Simulation summary

formula & symmetry & case & functional & remark & magnetic moment [μB/atom] \\
\hline
tetragonal FeAgO$_{4}$ & #82 & - & r2SCAN & - & 0.18 \\
EuBa$_{2}$Sb$_{2}$ & P$\bar{3}$m1, No. 164 & - & PBEsol & - & 1.40 \\
Ag1 Br6 K2 Mn1 & C2/m, no. 12 & AFM, alternating (110) planes & PBEsol & - & 0.00 \\
orthorhombic Ti$_{2}$Cu$_{3}$ & #63 & under +1.5% shear between [001] and [100] & r2SCAN & - & 0.29 \\
cubic IrNi$_{7}$ & #225 & under uniaxial strain of +3% in the [001] direction, other dimensions fixed & r2SCAN & - & 0.74 \\
hexagonal TiCo$_{7}$ & #187 & biaxially strained by +1.5% in the (0001) plane & v2-sregTM & doubtful & 1.10 \\
monoclinic C$_{8}$H$_{32}$B$_{6}$CrO$_{2}$ & #14 & under 4.5 GPa & TASK & not the ground state; doubtful: the run may have ended in a false, metastable or unconverged electronic or spin state & 0.04 \\
rhombohedral TaNbV$_{2}$O$_{6}$ & #146 & AFM stacking of FM (0001) layers & PBEsol & - & 0.15 \\
orthorhombic CdFe$_{2}$O$_{4}$ & #74 & - & PBEsol & - & 0.00 \\
TiCuAgF8 & P3m1 & - & BEEF-vdW & - & 0.05 \\
Fe3InCd2 & P4/mmm & - & TASK & - & 1.44 \\
SrIrRhO6 & P312 & - & HSE06 & - & 0.22 \\
tetragonal CrCo$_{4}$Al$_{3}$ & #123 & - & PBEsol & - & 0.41 \\
tetragonal Mn$_{2}$CoInN & #123 & biaxially strained by -1% in the (001) plane & r2SCAN & doubtful: the result may owe much to the strain of another method's geometry & 1.28 \\
MnI3 & P63/mcm & - & PBEsol+SOC & - & 1.01 \\
triclinic C$_{32}$H$_{22}$CuN$_{8}$O$_{4}$S$_{4}$ & #1 & under 4 GPa & r2SCAN+D3(BJ) & - & 0.01 \\